Simulation summary

According to HSEsol, Ba2Mg4CoPt (Pm) has a total magnetic moment per atom of 0.2 μ_B/atom.